Rh3Sb in Pm-3m
functional: r²SCAN
elastic shear modulus: 113 GPa
elastic modulus: 291 GPa

rhombohedral Sr6YGa(BO3)6 in R-3
functional: r²SCAN
elastic shear modulus: 48 GPa
elastic modulus: 123 GPa

tetragonal LaSbTe in P4/nmm
functional: LDA
elastic shear modulus: 33 GPa
elastic modulus: 85 GPa

trigonal BiInTeO6 in P312
functional: r²SCAN
elastic shear modulus: 55 GPa
elastic modulus: 145 GPa

hexagonal VSe (vanadium monoselenide) in P6_3/mmc
functional: r²SCAN
elastic shear modulus: 52 GPa
elastic modulus: 128 GPa

orthorhombic Mn2Co in Cmcm
functional: r²SCAN
elastic shear modulus: 83 GPa
elastic modulus: 202 GPa

TaW4 in I4/m
functional: r²SCAN
elastic shear modulus: 137 GPa
elastic modulus: 355 GPa
measured: Ta0.2W0.8 (alloy, Im-3m): Young's modulus 321 GPa (polycrystal, powder metallurgy, read from smoothed curve)

rhombohedral lanthanum tungsten nitride
functional: r²SCAN
elastic shear modulus: 59 GPa
elastic modulus: 158 GPa

Ca2Rh3Ge in R-3m
functional: r²SCAN
elastic shear modulus: 52 GPa
elastic modulus: 137 GPa

rhombohedral Ir3S8 in R-3
functional: GGA-PBEsol
elastic shear modulus: 85 GPa
elastic modulus: 206 GPa

monoclinic CuInW2O8 in C2/c
functional: r²SCAN
elastic shear modulus: 53 GPa
elastic modulus: 140 GPa

orthorhombic Hf3CSb in Cmcm
functional: r²SCAN
elastic shear modulus: 84 GPa
elastic modulus: 213 GPa